When rhombohedral Sc3Y2Ga2N7 (R3m) ((0001) biaxial strain, ε = -2.4%) is calculated with SevenNet-l3i5 (machine-learned potential), the strain energy per atom is 16.55 meV per atom and the mean in-plane stress (negative in compression) is -9.427 GPa.
When tetragonal ordered Zr0.5Ti0.5Co (P4/mmm) (33% unlike-species pairs, P4/mmm ordering) is calculated with PBEsol, the V/N is 13.9 Å^3/atom.